Simulation summary

gas-phase reaction Zr(OMe)4(NHMe2) → Zr(OMe)4 + HNMe2 by ωB97M-V//PBE0-D3(BJ) (remark: not checked against measurements) -> Gibbs free energy change of the reaction at 500 K and 1 bar -7 kJ/mol, Gibbs free energy change of the reaction at 700 K and 1 bar -38 kJ/mol